Q: What does r2SCAN give for hexagonal Ca2PdGe3 (P6/mmm)?
A: The highest phonon energy is 33 meV.

Task: estimate the r2SCAN+SOC result for holes in Ti2Ni2AlSb (I-42d) (remark: The undoped crystal's own electrons and holes change the coefficient by 10 μV/K or more up to 10¹⁹ per cm³ at 600 K and up to 10²⁰ at 900 K, and the second set's often at heavier doping and lower temperature too. Those values, of which some even have their sign reversed, hang on the gap, and on giving electrons and holes the same relaxation time. HSE06 gives these bands a gap of 0.79 eV).
Answer: Seebeck coefficient at 300 K (doping 1e+18 per cm³) 752 μV/K, Seebeck coefficient at 300 K (doping 1e+19 per cm³) 554 μV/K, Seebeck coefficient at 300 K (doping 1e+20 per cm³) 357 μV/K and Seebeck coefficient at 300 K (doping 1e+21 per cm³) 168 μV/K

Task: estimate the r2SCAN result for tetragonal tungsten trioxide (P4/ncc) (remark: has imaginary modes; without LO-TO splitting).
Answer: top optical phonon 1077 cm-1

Task: estimate the r2SCAN result for orthorhombic YWN3 (Ama2).
Answer: mean longitudinal polar phonon 64 meV

Q: What does r2SCAN+U give for YMnF5 (C2/c)?
A: The mean on site force constant (Y) is 268 N/m, the mean on site force constant (Mn) is 178 N/m and the mean on site force constant (F) is 99 N/m.

Q: What does r2SCAN+U give for monoclinic potassium tetrafluoromanganate(III) (P2_1/c) (300 K)?
A: The lattice thermal conductivity (a) is 0.85 W/(m K), the lattice thermal conductivity (b) is 1.4 W/(m K) and the lattice thermal conductivity (c) is 1.5 W/(m K).

Task: estimate the r2SCAN+U+rVV10 result for monoclinic CoMn2O6 (C2/m) (600 K).
Answer: cubic forces at classical thermal displacements percent of harmonic 18, four phonon percent of heat carrying phonons scattering 8 and tunnelling percent of conductivity 1

Task: estimate the r2SCAN result for the Ti 2p XPS peak of cubic YTi2Al20 (Fd-3m) (reference: titanium, in space group 194).
Answer: binding energy from the Fermi level 453.30 eV, binding energy shift -0.50 eV, initial state part of the shift -0.70 eV and screening part of the shift 0.20 eV

Q: What does r2SCAN+U give for triclinic Fe14O15 (P-1)?
A: The mean phonon frequency (Fe) is 204 cm-1 and the mean phonon frequency (O) is 388 cm-1.

Q: What does r2SCAN+SOC give for hole transport in trigonal LiYbAlF6 (P-31c) (remark: The undoped crystal's own electrons and holes change the coefficient by 10 μV/K or more up to 10²¹ per cm³ at 300 K, up to 10²¹ at 600 K and up to 10²¹ at 900 K, and the second set's often at heavier doping and lower temperature too. Those values, of which some even have their sign reversed, hang on the overlap, and on giving electrons and holes the same relaxation time. r2SCAN can close a real gap. HSE06 gives these bands a gap of 2.28 eV; The holes are so heavy that they may hop rather than move in bands, which the calculation assumes)?
A: The Seebeck coefficient at 600 K (doping 1e+18 per cm³) is -51 μV/K, the Seebeck coefficient at 600 K (doping 1e+19 per cm³) is -51 μV/K, the Seebeck coefficient at 600 K (doping 1e+20 per cm³) is -52 μV/K and the Seebeck coefficient at 600 K (doping 1e+21 per cm³) is -58 μV/K.

Task: estimate the r2SCAN result for Ca2Pt3Al9 (Cmcm).
Answer: vibrational free energy (50 K) 43 meV/atom, vibrational free energy (100 K) 41 meV/atom, vibrational free energy (200 K) 28 meV/atom, vibrational free energy (298 K) 5 meV/atom, vibrational free energy (600 K) -105 meV/atom and vibrational free energy (1000 K) -310 meV/atom

Task: estimate the r2SCAN+rVV10 result for monoclinic Sn2O(C4O4)·H2O (C2/m).
Answer: highest phonon frequency 3189 cm-1, highest longitudinal phonon frequency at gamma 3189 cm-1, mean phonon frequency 700 cm-1, Debye temperature of the mean phonon frequency 1344 K, widest phonon gap 1315 cm-1 and zero point energy 130.3 meV/atom